DFT results

We ran PBE+D3(BJ) on Hf3S4Se2 in P3m1 and found that its formation energy is -1.6 eV per atom.
When PbSiAs2 in R3m, rhombohedral is calculated with PBE+D3(BJ), the density is 5.641 g/cm³, the mean distance to the nearest neighbour is 2.458 Å, the lattice constant a is 3.882 Å, the lattice constant c is 26.06 Å and the mean distance from the Si site to its 4 nearest neighbours is 2.429 Å.
When Cd4Cr6O13 in I-43m, cubic is calculated with PBE+U, the magnetic moment is 0.8 μB per atom.
When GaBN2 in P-6m2, hexagonal is calculated with rev-vdW-DF2, the electron effective mass is 0.60 electron masses.
When ordered Sn0.375Ge0.625 in P-43m, cubic is calculated with PBEsol, the volume is 27 Å³ per atom.
We ran MACE-MPA-0 (machine-learned potential) on ordered Ga0.5Al0.5P in P-4m2, tetragonal (+1.5% biaxial strain in the (001) plane) and found that its energy relative to the unstrained cell is 3.331 meV/atom and its mean in-plane stress, positive in tension is 1.696 GPa.
When SrAl2NbO6 in R32, rhombohedral is calculated with MACE-MPA-0 (machine-learned potential) (remark: without LO-TO splitting), the highest zone-center phonon is 789 cm⁻¹.
We ran MACE-MPA-0 (machine-learned potential) on Fe2PdNi in P4/mmm, tetragonal (-1.5% biaxial strain in the (001) plane) and found that its energy relative to the unstrained cell is 3.929 meV/atom and its mean in-plane stress, positive in tension is -3.468 GPa.